DFT results

formula & space group & system & theory & remark & ionisation energy [eV] & experiment \\
\hline
o-HfO2(100) surface & Pca21 & 10.4 Å thick layer & PBEsol & doubtful: the cells may differ in a second way, such as a distortion that only some of them made, so their differences needn't come from the stated change & 7.18 & - \\
ordered Ga0.5Al0.5N(100) surface & Pmn21 & 6.3 Å thick layer & HSE06@PBE & - & 6.75 & - \\
Ga2NP & P3m1 & (11-20) surface, 7.1 Å film & PBE & - & 5.35 & - \\
SrF2 & - & slab cut parallel to the (111) plane, ~10 Å thick, outermost F replaced by H & r2SCAN & - & 5.85 & - \\
ordered NaLiTe0.5Se0.5(11-20) surface & R3m & 7.1 Å thick layer & r²SCAN+D3(BJ) & - & 4.81 & - \\
PbBr2 & P-3m1 & sheet, 1 layer & PBE0@PBE & - & 8.02 & - \\
2H-SiC(10-10) surface & P63mc & H-passivated thin film, t = 13.4 Å & PBE & - & 4.93 & - \\
In2GaP3 & Imm2 & (010) surface, 18.2 Å film & HSE06@PBE & - & 5.45 & - \\
wurtzite InAs(10-10) surface & - & 11.2 Å thick layer & PBE0+D3(BJ) & - & 5.56 & InAs (F-43m): ionisation energy 5.3 eV (photoemission threshold) \\
PbSeO3(001) surface & P21/m & 19.2 Å thick layer & r2SCAN & - & 5.82 & - \\
delafossite InAgO2(11-20) surface & - & 8.2 Å thick layer & PBEsol & - & 5.07 & - \\
InAlBi2 & R-3m & (11-20) surface, 4.3 Å film & PBE & - & 4.31 & - \\